First-principles data

crystal	case	functional	remark	initial-state Si 2p binding-energy shift caused by the defect (one atom 0.0 Å from the defect's centre) [eV]	initial-state Si 2p binding-energy shift caused by the defect (one atom 2.3 Å from the defect's centre) [eV]	initial-state Si 2p binding-energy shift caused by the defect (one atom 2.4 Å from the defect's centre, the lower in value of 2 sorts there) [eV]	initial-state Si 2p binding-energy shift caused by the defect (one atom 2.4 Å from the defect's centre, the higher in value of 2 sorts there) [eV]	initial-state O 1s binding-energy shift caused by the defect (one atom 2.9 Å from the defect's centre) [eV]	initial-state Si 2p binding-energy shift caused by the defect (one atom 3.1 Å from the defect's centre) [eV]
SiO2/Si(001) structure after nitridation	Si dangling bond (backed by three Si, a centre of the Pb family) (charge -1; 1.0 Å into the Si from the interface; nearest its centre are Si at 0.0 Å, Si at 2.3 Å and Si at 2.4 Å) in a stack	PBEsol on HSE06 geometries	atoms' shifts narrowly missed their lab check; one small model of the interface	-0.99	-0.46	-0.63	-0.46	-0.51	-0.42